Calculated properties

crystal  symmetry  theory  result
TlDyS2  R-3m, No. 166  r2SCAN+rVV10  6s-projected electron count per Tl site in the occupied bands 1.9; centroid of the occupied Tl 6s PDOS (E_VBM = 0) -4.61 eV; 6p-projected electron count per Tl site in the occupied bands 0.9; 5d-projected electron count per Dy site in the occupied bands 1.8; 3p-projected electron count per S site in the occupied bands 4.7; centroid of the occupied S 3p PDOS (E_VBM = 0) -2.63 eV
RhInGa  P-62m, No. 189  r2SCAN  4d-projected electron count per Rh site in the occupied bands 8.5; centroid of the occupied Rh 4d PDOS (EF = 0) -2.59 eV; 5s-projected electron count per In site in the occupied bands 1.0; centroid of the occupied In 5s PDOS (EF = 0) -5.99 eV; 5p-projected electron count per In site in the occupied bands 1.9; centroid of the occupied In 5p PDOS (EF = 0) -3.95 eV
Ba3InRh2O9  P63/mmc  r2SCAN  4d-projected electron count per Rh site in the occupied bands 6.8; centroid of the occupied Rh 4d PDOS (E_VBM = 0) -3.95 eV; 2p-projected electron count per O site in the occupied bands 5.0; centroid of the occupied O 2p PDOS (E_VBM = 0) -2.91 eV
HfZrCu2Ga2  P-6m2, No. 187  r2SCAN  4s-projected electron count per Ga site in the occupied bands 1.2; centroid of the occupied Ga 4s PDOS (EF = 0) -6.92 eV; 4p-projected electron count per Ga site in the occupied bands 2.6; centroid of the occupied Ga 4p PDOS (EF = 0) -2.73 eV
Cu2HfTe2Se  C2/m, No. 12  r2SCAN  3d-projected electron count per Cu site in the occupied bands 9.8; centroid of the occupied Cu 3d PDOS (E_VBM = 0) -2.93 eV; 5d-projected electron count per Hf site in the occupied bands 2.9; 5s-projected electron count per Te site in the occupied bands 1.8; centroid of the occupied Te 5s PDOS (E_VBM = 0) -11.79 eV; 5p-projected electron count per Te site in the occupied bands 4.5
Ba8Ge2P  C2/m, No. 12  r2SCAN  5p-projected electron count per Ba site in the occupied bands 6.0; centroid of the occupied Ba 5p PDOS (EF = 0) -14.45 eV; 4s-projected electron count per Ge site in the occupied bands 1.8; centroid of the occupied Ge 4s PDOS (EF = 0) -7.37 eV; 4p-projected electron count per Ge site in the occupied bands 4.3; centroid of the occupied Ge 4p PDOS (EF = 0) -1.20 eV
CoTi2Te4  C2/m, No. 12  r2SCAN  3d-projected electron count per Co site in the occupied bands 7.9; centroid of the occupied Co 3d PDOS (EF = 0) -1.83 eV; 3d-projected electron count per Ti site in the occupied bands 2.9; centroid of the occupied Ti 3d PDOS (EF = 0) -2.09 eV; 5s-projected electron count per Te site in the occupied bands 1.8; centroid of the occupied Te 5s PDOS (EF = 0) -11.62 eV
Sr4GaAs4  P4_2/nmc, No. 137  r2SCAN+rVV10  4s-projected electron count per Ga site in the occupied bands 1.1; centroid of the occupied Ga 4s PDOS (EF = 0) -7.02 eV; 4p-projected electron count per Ga site in the occupied bands 2.1; 4s-projected electron count per As site in the occupied bands 1.7; centroid of the occupied As 4s PDOS (EF = 0) -9.63 eV; 4p-projected electron count per As site in the occupied bands 4.5
SrMgAg2Al2  P-3m1  r2SCAN  4d-projected electron count per Ag site in the occupied bands 9.8; centroid of the occupied Ag 4d PDOS (EF = 0) -5.61 eV; 3p-projected electron count per Al site in the occupied bands 2.9; centroid of the occupied Al 3p PDOS (EF = 0) -2.34 eV
RbKZnSn  P2_1/m, No. 11  r2SCAN  5s-projected electron count per Sn site in the occupied bands 1.7; centroid of the occupied Sn 5s PDOS (E_VBM = 0) -6.51 eV; 5p-projected electron count per Sn site in the occupied bands 4.0; centroid of the occupied Sn 5p PDOS (E_VBM = 0) -1.14 eV
BaCa2F  Fd-3m  r2SCAN+rVV10  5p-projected electron count per Ba site in the occupied bands 6.0; centroid of the occupied Ba 5p PDOS (EF = 0) -14.39 eV; 2p-projected electron count per F site in the occupied bands 5.8; centroid of the occupied F 2p PDOS (EF = 0) -8.35 eV
C20H14MnO10  P-1, No. 2  r2SCAN+rVV10  2p-projected electron count per O site in the occupied bands 4.5; centroid of the occupied O 2p PDOS (E_VBM = 0) -5.56 eV
GdCoC2  Amm2  r2SCAN  2p-projected electron count per C site in the occupied bands 3.2; centroid of the occupied C 2p PDOS (EF = 0) -5.08 eV
RhPtIn2  P4/mmm, No. 123  r2SCAN  5p-projected electron count per In site in the occupied bands 2.1; centroid of the occupied In 5p PDOS (EF = 0) -4.63 eV
Sc2Pt4GeSi  Amm2  r2SCAN  3d-projected electron count per Sc site in the occupied bands 1.8; centroid of the occupied Sc 3d PDOS (EF = 0) -2.71 eV; 5d-projected electron count per Pt site in the occupied bands 9.0; centroid of the occupied Pt 5d PDOS (EF = 0) -3.98 eV; 4s-projected electron count per Ge site in the occupied bands 1.4; centroid of the occupied Ge 4s PDOS (EF = 0) -9.84 eV
Ca2Ni  C2/m, No. 12  r2SCAN+rVV10  3d-projected electron count per Ni site in the occupied bands 9.2; centroid of the occupied Ni 3d PDOS (EF = 0) -1.47 eV
Ba2InGe  Amm2  r2SCAN  5p-projected electron count per Ba site in the occupied bands 6.0; centroid of the occupied Ba 5p PDOS (EF = 0) -14.09 eV; 5s-projected electron count per In site in the occupied bands 1.5; centroid of the occupied In 5s PDOS (EF = 0) -5.12 eV; 5p-projected electron count per In site in the occupied bands 2.7; centroid of the occupied In 5p PDOS (EF = 0) -1.68 eV
Li4PdPuO6  C2  r2SCAN+U  2p-projected electron count per O site in the occupied bands 4.9; centroid of the occupied O 2p PDOS (E_VBM = 0) -3.17 eV
TmMnGe  P-62m, No. 189  r2SCAN  5d-projected electron count per Tm site in the occupied bands 2.2; centroid of the occupied Tm 5d PDOS (EF = 0) -2.69 eV; 3d-projected electron count per Mn site in the occupied bands 5.6; centroid of the occupied Mn 3d PDOS (EF = 0) -3.25 eV; 4s-projected electron count per Ge site in the occupied bands 1.4; centroid of the occupied Ge 4s PDOS (EF = 0) -9.27 eV
La2Rh4As3P  P-4m2, No. 115  r2SCAN  5d-projected electron count per La site in the occupied bands 2.2; centroid of the occupied La 5d PDOS (EF = 0) -2.85 eV; 4f-projected electron count per La site in the occupied bands 0.2; centroid of the occupied La 4f PDOS (EF = 0) -2.04 eV; 4d-projected electron count per Rh site in the occupied bands 8.3; centroid of the occupied Rh 4d PDOS (EF = 0) -2.99 eV
In2GaAs3  I-4m2, No. 119  r2SCAN+rVV10  4s-projected electron count per As site in the occupied bands 1.5; centroid of the occupied As 4s PDOS (E_VBM = 0) -10.80 eV; 4p-projected electron count per As site in the occupied bands 3.7; centroid of the occupied As 4p PDOS (E_VBM = 0) -2.77 eV
Sc2Rh5GeB2  P4/mbm, No. 127  r2SCAN  3d-projected electron count per Sc site in the occupied bands 1.7; centroid of the occupied Sc 3d PDOS (EF = 0) -3.10 eV; 4d-projected electron count per Rh site in the occupied bands 8.3; centroid of the occupied Rh 4d PDOS (EF = 0) -3.42 eV; 4s-projected electron count per Ge site in the occupied bands 1.3; centroid of the occupied Ge 4s PDOS (EF = 0) -9.95 eV
SrEuH2Br2  P4mm, No. 99  r2SCAN  4p-projected electron count per Br site in the occupied bands 5.5; centroid of the occupied Br 4p PDOS (E_VBM = 0) -5.13 eV
Mg6PtAu2  Immm, No. 71  r2SCAN  5d-projected electron count per Pt site in the occupied bands 9.6; centroid of the occupied Pt 5d PDOS (EF = 0) -3.35 eV; 5d-projected electron count per Au site in the occupied bands 9.9; centroid of the occupied Au 5d PDOS (EF = 0) -5.25 eV
Ba12Au6N  R-3, No. 148  r2SCAN  5p-projected electron count per Ba site in the occupied bands 6.0; centroid of the occupied Ba 5p PDOS (EF = 0) -14.53 eV; 5d-projected electron count per Au site in the occupied bands 9.8; centroid of the occupied Au 5d PDOS (EF = 0) -4.82 eV; 2p-projected electron count per N site in the occupied bands 4.8; centroid of the occupied N 2p PDOS (EF = 0) -2.19 eV
Tm2Co3Ga9  Cmcm, No. 63  r2SCAN  5d-projected electron count per Tm site in the occupied bands 2.4; centroid of the occupied Tm 5d PDOS (EF = 0) -2.89 eV; 3d-projected electron count per Co site in the occupied bands 8.0; centroid of the occupied Co 3d PDOS (EF = 0) -1.48 eV; 4s-projected electron count per Ga site in the occupied bands 1.0; centroid of the occupied Ga 4s PDOS (EF = 0) -6.72 eV
SrBi2SnO6  R3  r2SCAN  5p-projected electron count per Sn site in the occupied bands 0.9; centroid of the occupied Sn 5p PDOS (E_VBM = 0) -3.78 eV; 2p-projected electron count per O site in the occupied bands 5.1; centroid of the occupied O 2p PDOS (E_VBM = 0) -2.28 eV
Ba2Pd2Ga  C2/c, No. 15  r2SCAN  5p-projected electron count per Ba site in the occupied bands 6.0; centroid of the occupied Ba 5p PDOS (EF = 0) -14.01 eV; 4d-projected electron count per Pd site in the occupied bands 9.5; centroid of the occupied Pd 4d PDOS (EF = 0) -2.96 eV; 4s-projected electron count per Ga site in the occupied bands 1.5; centroid of the occupied Ga 4s PDOS (EF = 0) -6.09 eV
Cs3Sr2Br4Cl3  Imm2, No. 44  r2SCAN+rVV10  5p-projected electron count per Cs site in the occupied bands 6.0; centroid of the occupied Cs 5p PDOS (E_VBM = 0) -6.49 eV; 4p-projected electron count per Br site in the occupied bands 5.8; centroid of the occupied Br 4p PDOS (E_VBM = 0) -0.65 eV; 3p-projected electron count per Cl site in the occupied bands 5.8; centroid of the occupied Cl 3p PDOS (E_VBM = 0) -1.31 eV
Ca5Pb9MnSi9O33  P-6, No. 174  r2SCAN+U  6s-projected electron count per Pb site in the occupied bands 1.8; centroid of the occupied Pb 6s PDOS (E_VBM = 0) -6.07 eV; 6p-projected electron count per Pb site in the occupied bands 1.0; centroid of the occupied Pb 6p PDOS (E_VBM = 0) -3.49 eV; 3d-projected electron count per Mn site in the occupied bands 5.2; centroid of the occupied Mn 3d PDOS (E_VBM = 0) -1.68 eV
Rb2NaTiF6  Immm  r2SCAN+U  4p-projected electron count per Rb site in the occupied bands 6.0; centroid of the occupied Rb 4p PDOS (E_VBM = 0) -11.18 eV; 3d-projected electron count per Ti site in the occupied bands 2.0; centroid of the occupied Ti 3d PDOS (E_VBM = 0) -3.75 eV; 2p-projected electron count per F site in the occupied bands 5.7; centroid of the occupied F 2p PDOS (E_VBM = 0) -5.59 eV
La2O2Se  P-3m1, No. 164  r2SCAN  5d-projected electron count per La site in the occupied bands 1.3; centroid of the occupied La 5d PDOS (E_VBM = 0) -2.58 eV; 4f-projected electron count per La site in the occupied bands 0.2; centroid of the occupied La 4f PDOS (E_VBM = 0) -1.75 eV; 2p-projected electron count per O site in the occupied bands 4.7; centroid of the occupied O 2p PDOS (E_VBM = 0) -2.49 eV